Simulation summary

Within DFT (r2SCAN), Zr6Zn5Ga [Immm, No. 71] is found to have a plasma frequency of 2.99 eV, a rms Fermi velocity of 3.39 ×10⁵ m/s, a resistivity times mean free path of 20.2 ×10⁻¹⁶ Ω m², a lowest plasma frequency of 2.96 eV, a highest plasma frequency of 3.03 eV and a resistivity times mean free path along best axis of 19.9 ×10⁻¹⁶ Ω m². AuSiTe [C2/m, No. 12] was studied in r2SCAN+rVV10, where its plasma frequency equals 5.24 eV, its rms Fermi velocity equals 9.31 ×10⁵ m/s, its resistivity times mean free path equals 17.6 ×10⁻¹⁶ Ω m², its lowest plasma frequency equals 2.01 eV, its highest plasma frequency equals 8.17 eV and its resistivity times mean free path along best axis equals 7.77 ×10⁻¹⁶ Ω m². Li3Zn2 [R-3m, No. 166] was studied in DFT (r2SCAN), where its plasma frequency equals 6.39 eV, its rms Fermi velocity equals 8.37 ×10⁵ m/s, its resistivity times mean free path equals 11.0 ×10⁻¹⁶ Ω m², its lowest plasma frequency equals 4.54 eV, its highest plasma frequency equals 7.14 eV and its resistivity times mean free path along best axis equals 9.32 ×10⁻¹⁶ Ω m². Within r2SCAN+rVV10, LaNiBi2 [P4/nmm] is found to have a plasma frequency of 3.96 eV, a rms Fermi velocity of 4.88 ×10⁵ m/s, a resistivity times mean free path of 17.8 ×10⁻¹⁶ Ω m², a lowest plasma frequency of 2.18 eV, a highest plasma frequency of 4.60 eV and a resistivity times mean free path along best axis of 13.7 ×10⁻¹⁶ Ω m². Within r2SCAN+U, Ba3Fe2GaO9 [P-3m1, No. 164] is found to have a plasma frequency of 1.76 eV, a rms Fermi velocity of 2.23 ×10⁵ m/s, a resistivity times mean free path of 42.4 ×10⁻¹⁶ Ω m², a lowest plasma frequency of 1.60 eV, a highest plasma frequency of 1.83 eV and a resistivity times mean free path along best axis of 38.6 ×10⁻¹⁶ Ω m². Within r2SCAN+rVV10, BaAg2InTe4 [I-42m, No. 121] is found to have a plasma frequency of 2.13 eV, a rms Fermi velocity of 3.39 ×10⁵ m/s, a resistivity times mean free path of 43.6 ×10⁻¹⁶ Ω m², a lowest plasma frequency of 1.03 eV, a highest plasma frequency of 2.51 eV and a resistivity times mean free path along best axis of 32.6 ×10⁻¹⁶ Ω m². Ba6Sr5Mg [Immm] was studied in DFT (r2SCAN), where its plasma frequency equals 1.45 eV, its rms Fermi velocity equals 2.66 ×10⁵ m/s, its resistivity times mean free path equals 67.4 ×10⁻¹⁶ Ω m², its lowest plasma frequency equals 1.05 eV, its highest plasma frequency equals 1.86 eV and its resistivity times mean free path along best axis equals 43.3 ×10⁻¹⁶ Ω m². Within DFT (r2SCAN), Pd5AuTe [P4/mmm, No. 123] is found to have a plasma frequency of 4.96 eV, a rms Fermi velocity of 6.09 ×10⁵ m/s, a resistivity times mean free path of 13.0 ×10⁻¹⁶ Ω m², a lowest plasma frequency of 4.57 eV, a highest plasma frequency of 5.67 eV and a resistivity times mean free path along best axis of 9.89 ×10⁻¹⁶ Ω m². Within DFT (r2SCAN), ZrRu2RhB [P4/mmm, No. 123] is found to have a plasma frequency of 4.15 eV, a rms Fermi velocity of 5.21 ×10⁵ m/s, a resistivity times mean free path of 15.5 ×10⁻¹⁶ Ω m², a lowest plasma frequency of 3.54 eV, a highest plasma frequency of 4.42 eV and a resistivity times mean free path along best axis of 13.9 ×10⁻¹⁶ Ω m². Ba3Ag4Al4 [I-43m, No. 217] was studied in DFT (r2SCAN), where its plasma frequency equals 2.36 eV, its rms Fermi velocity equals 2.42 ×10⁵ m/s, its resistivity times mean free path equals 25.8 ×10⁻¹⁶ Ω m² and its spin polarisation of current equals 17 %. Within DFT (r2SCAN), CrRh4 [I4/mmm] is found to have a plasma frequency of 5.22 eV, a rms Fermi velocity of 3.69 ×10⁵ m/s, a resistivity times mean free path of 7.42 ×10⁻¹⁶ Ω m², a lowest plasma frequency of 3.17 eV, a highest plasma frequency of 5.99 eV and a resistivity times mean free path along best axis of 5.85 ×10⁻¹⁶ Ω m². Within DFT (r2SCAN), CaYPd4Ga2 [P-6m2, No. 187] is found to have a plasma frequency of 5.38 eV, a rms Fermi velocity of 6.62 ×10⁵ m/s, a resistivity times mean free path of 12.1 ×10⁻¹⁶ Ω m², a lowest plasma frequency of 4.03 eV, a highest plasma frequency of 5.94 eV and a resistivity times mean free path along best axis of 10.1 ×10⁻¹⁶ Ω m². CaCuAuSi2 [I-4m2, No. 119] was studied in DFT (r2SCAN), where its plasma frequency equals 5.60 eV, its rms Fermi velocity equals 9.08 ×10⁵ m/s, its resistivity times mean free path equals 14.5 ×10⁻¹⁶ Ω m², its lowest plasma frequency equals 5.36 eV, its highest plasma frequency equals 6.05 eV and its resistivity times mean free path along best axis equals 12.5 ×10⁻¹⁶ Ω m². La3YGe2C [Immm, No. 71] was studied in DFT (r2SCAN), where its plasma frequency equals 1.13 eV, its rms Fermi velocity equals 3.22 ×10⁵ m/s, its resistivity times mean free path equals 138 ×10⁻¹⁶ Ω m², its lowest plasma frequency equals 1.08 eV, its highest plasma frequency equals 1.20 eV and its resistivity times mean free path along best axis equals 130 ×10⁻¹⁶ Ω m². Within DFT (r2SCAN), NbPd4Pt4 [I4/mmm] is found to have a plasma frequency of 4.95 eV, a rms Fermi velocity of 3.84 ×10⁵ m/s, a resistivity times mean free path of 9.18 ×10⁻¹⁶ Ω m², a lowest plasma frequency of 4.41 eV, a highest plasma frequency of 5.20 eV and a resistivity times mean free path along best axis of 8.66 ×10⁻¹⁶ Ω m². Within DFT (r2SCAN), ZrNiCd [Cmcm, No. 63] is found to have a plasma frequency of 4.06 eV, a rms Fermi velocity of 5.36 ×10⁵ m/s, a resistivity times mean free path of 16.5 ×10⁻¹⁶ Ω m², a lowest plasma frequency of 1.93 eV, a highest plasma frequency of 5.05 eV and a resistivity times mean free path along best axis of 11.0 ×10⁻¹⁶ Ω m².